We ran mBEEF on the (10-10) surface of HfV2B6 [P6/mmm] (18.2 Å film) and found that its work function is 5.50 eV.